DFT results

compound  space group  case  functional  result
rocksalt TiN  -  (001) face, slab thickness = 8.5 Å  PBE+rVV10L  near-Fermi-level density of states (DOS, window half-width ≈ 0.2 eV) 0.576 states/eV per atom
trigonal RuCu₂Al₆  P3̄m1, #164  (101̄0) face, slab thickness = 14.1 Å  PBE  near-Fermi-level density of states (DOS, window half-width ≈ 0.2 eV) 0.464 states/eV per atom
BaNi2As2  C2/m  (001) surface, 11.7 Å film  optB88-vdW  near-Fermi-level density of states (DOS, window half-width ≈ 0.2 eV) 0.705 states/eV per atom
orthorhombic MnNiP  Pnma, #62  (010) face, slab thickness = 5.2 Å  LDA  near-Fermi-level density of states (DOS, window half-width ≈ 0.2 eV) 0.911 states/eV per atom; spin polarization ratio near the Fermi energy -36.28 %; maximum spin magnetic moment on a single atom 2.330 μ_B